amorphous oxide of In and Zn in the atomic ratio 1:5, O atom (neighbours Zn at 1.95 Å (which has 4 O), Zn at 1.98 Å (4 O), In at 2.13 Å (5 O), In at 2.28 Å (5 O); 2.48 Å from the defect) at an O vacancy (charge 0; the missing O was bonded to 2 In and 2 Zn; nearest metals Zn at 1.7 Å, In at 1.9 Å, In at 2.3 Å, Zn at 2.3 Å and Zn at 2.9 Å), 1 eV broadening, energy scale calibrated to ZnO's measured peak
functional: LAK with a full core hole on r2SCAN geometries
remark: such values missed their lab check; a learned potential made the glass; it may ionize in a larger cell
rising-edge energy at 0.25 Mb in the O K-edge absorption spectrum: 531.64 eV
spectral centroid E$_c$ of the oxygen K-edge absorption in the range 528 to 548 eV: 538.47 eV
X-ray absorption peak energy E$_p$ (O K edge, 1st of 2 peaks): 533.6 eV
O K-edge NEXAFS peak energy (2nd peak out of 2): 542.3 eV

rhodium interstitial in amorphous HfAl$_2$O$_5$, charge 0, mean over cells' lowest sites
functional: r2SCAN+rVV10 on r2SCAN geometries
remark: not checked against measurements; a learned potential made the glass; the glass settled further in some cells
E$_{sol}$ (ref. bulk Rh): 2.52 eV
solution energy relative to an isolated Rh atom: -3.27 eV

CH$_3$C(CH)NC(CH$_2$)NC(CH$_2$)CH$_3$* → CH$_3$C(CH)NC(CH$_2$)NC(CH$_2$)CH$_2$* + H* on η2-CuAl(001) (Al/Cu-terminated, axis convention b < c < a)
functional: RPBE//rev-vdW-DF2
remark: not checked against measurements
reaction energy with each species adsorbed separately: 0.70 eV

hydroxylated ($\bar{1}$11) face of monoclinic-phase ZrO$_2$ bearing 4.5 bridging OH groups per square nanometer, C atom (bonded to 3 H and C) of intact adsorbed RuCpEt(CO)2, coverage 0.75 per nm²
functional: PBEsol ΔSCF on r2SCAN+rVV10 geometries
remark: its lab check passed, but had no case like this
E$_B$(C 1s) (adsorbate-free surface E$_{vac}$ = 0, calibrated to one experimental line): 289.82 eV

N2 adsorbed on Ru(0001) precovered with 9.8 O per nm², 1.02 nm² cell
functional: RPBE//rev-vdW-DF2
remark: the same calculation in rev-vdW-DF2 missed its lab check on clean surfaces
chemisorption or physisorption energy (negative if bound): -0.01 eV
ΔE$_{ads}$ relative to the clean surface (positive = weaker adsorption): 0.30 eV

CoSi2 in Fm-3m, cleavage through a sheet of W on Co sites in the (111) plane, fluorite-type structure, 2.05 W per nm² or 1 per 4 primitive cells of the plane, neutral cell, cut between atomic planes 1.53 Å apart, with Si outermost on both sides, with W in the crystal before cleaving
functional: r2SCAN
QTAIM atomic charge q(W): -0.15 e
minimum W-Si distance: 2.418 Å
expansion perpendicular to the sheet: 0.11 Å

aqueous-phase conversion of [Si(C$_3$H$_2$O$_4$)(OH)$_4$]²⁻ to [Si(C$_3$H$_2$O$_4$)$_2$(OH)$_2$]²⁻ with uptake of one C$_3$H$_4$O$_4$ and release of 2 H$_2$O, ligand, in any protonation state: malonate
functional: r2SCAN-D4/SMD//B3LYP-D4 with no outer waters
remark: not checked against measurements, and ωB97M-V/SMD's mean absolute error on binding constants is 9.3 log units
log10(K$_{eq}$) at T = 25 °C: 5.7

amorphous oxide of Ga and Zn in the atomic ratio 1:5, Zn atom (bonded to 4 O; 2.64 Å from the defect) at interstitial H (charge +1; as a hydroxyl; nearest metals Zn at 2.6 Å, Zn at 2.6 Å, Zn at 2.7 Å, Zn at 3.1 Å and Ga at 3.4 Å)
functional: r2SCAN
remark: such values missed their lab check; a learned potential made the glass; includes a lasting rearrangement of the glass
QCC C_Q for Zn-67: 29.0 MHz
η$_Q$: 0.73

ZnO in the P63mc structure containing 5.9×10²⁰ scandium impurities per cubic centimeter on 1.39% of the zinc lattice positions, periodic array of neutral dopants, at the undoped r2SCAN lattice, no spin-orbit coupling
functional: r2SCAN
remark: not checked against measurements
doped-to-undoped band velocity ratio at the Fermi surface, corrected for supercell band folding: 0.99
Fermi-surface spectral weight of the unfolded band: 99 %
projection of the band onto Sc atoms at the Fermi surface: 0.5 %
wavefunction weight of the undoped band on the replaced atom at k$_F$: 0.6 %

a-In–Ga–Zn–O with cation ratio In:Ga:Zn = 2:1:2, In atom (bonded to 5 O; 3.91 Å from the defect) at interstitial H (charge -1; as H on metal; nearest metals Zn at 1.7 Å, Zn at 1.7 Å, In at 3.2 Å, In at 3.2 Å and Zn at 3.5 Å)
functional: HSE06 on r2SCAN geometries
remark: such values missed their lab check, which had only other elements; a learned potential made the glass; usually not the lowest form at this charge
¹¹⁵In quadrupolar coupling constant C_Q: 114 MHz

reaction Ir(MeCp)(chd)* → Ir(cyclo[C(CH2)CHCHCHCH])(chd)* + H* on Ir(100), chd: 1,3-cyclohexadiene
functional: r2SCAN+rVV10//rev-vdW-DF2
remark: this method puts whole depositions too far uphill; an adsorbate's ring lies on the surface, and has nearly left its metal
reaction energy with each species adsorbed separately: -1.63 eV

SiO$_2$ in a low-density amorphous state, reaction Si-O + HCl → Si-Cl + H-O of one molecule with one Si-O bond, at one 1.62 Å bond picked for a low transition state, with the attacked Si bonded to 4 O, and the leaving O to 2 Si at an angle of 129° to the bond
functional: transition-state theory on r2SCAN+rVV10
remark: not checked against measurements; the glass is a bond-switching model; the attacked bond doesn't fully break; no tunnelling or back reaction
log10 of the pre-exponential factor in s⁻¹ at 900 °C, including the zero-point contribution: 11.6